Calculated properties

Calculations on Cs2PdTe2 (space group Immm) with LAK yield an electron effective mass m* of 0.67 m_e.

Calculations on Sr2GaNbO6 (space group I4/m) with PBEsol yield an elastic tensor component C33 of 290.8 GPa, an elastic tensor component C44 of 32.18 GPa, a Hill-averaged Poisson ratio of 0.347, a polycrystalline longitudinal sound velocity of 6.492 km s⁻¹, a polycrystalline shear wave velocity of 3.143 km s⁻¹ and a Debye temperature ΘD from the average sound velocity of 457.1 K.

With PBEsol, we obtain for Sr2Cu2TiSe5 (space group C2/m) a volume of 22.0 Å3/atom.

Calculations on ordered Cd0.25Hg0.75S (space group P-43m) with rSCAN (remark: doubtful: the gap is so narrow that the bands may be inverted) yield a hole effective mass mh* harmonically averaged over directions of 0.106 m_e.

Calculations on lithium hexachloroniobate (LiNbCl6) (space group R-3) with HSE06 yield a theoretical band gap Eg of 3.16 eV.

Calculations on fcc elemental iron with LDA yield a net spin moment of 2.32 Bohr magnetons per atom. Experiment gives Fe (fcc, Fm-3m) a saturation moment per atom of 2.5 μB (film, metastable fcc, epitaxial, high-spin, lattice constant 3.65 A).

Calculations on AgCu7 (space group P2/m) with EAM (force field) yield a volume of 12.8 Å3/atom.

With BEEF-vdW, we obtain for Li2MnCl4 (space group I-4) (parallel (FM) spin order) a volume of 24.7 Å3/atom.

With HSE06, we obtain for ordered RbMg0.5Hg0.5F3 (space group Fm-3m) a theoretical band gap Eg of 4.94 eV.

Calculations on NiAs-type baria with PBEsol yield a median optical transition energy E_med of 7.325 eV.

With RS-DDH+SOC, we obtain for delafossite YCuO2 (space group R-3m) a theoretical direct gap Eg,dir of 4.435 eV.

With r2SCAN, we obtain for Li2HgBr4 (space group I-4) an energy relative to the I-42m ordering of 0.144 meV/atom.

With SG4, we obtain for Sc2GeO5 (space group C2/c) (uniaxially strained by +2% along [010]) an electron effective mass m* of 0.81 m_e.

Calculations on Y2Ni4AlSi3 (space group P-4m2) ((001) biaxial strain, ε = -1.6%) with PBEsol (remark: doubtful) yield an electronic density of states near the Fermi level (within about 0.2 eV) of 0.548 states/eV per atom.

With PBEsol+DMFT, we obtain for MgMnTeO6 (space group P312) (remark: not the ground state) a maximum PM-phase persistent d-shell moment of 2.955 μ_B and a largest instantaneous d-electron local moment of 3.156 μ_B.

With PBEsol, we obtain for Hf2InTe4 (space group P2/m) (uniaxially strained by +2% along [010]) an electronic density of states near the Fermi level (within about 0.2 eV) of 0.412 states/eV per atom, an E_strained − E_unstrained of 1.901 meV/atom and a stress along the uniaxial loading direction (positive for tension) of 0.992 GPa.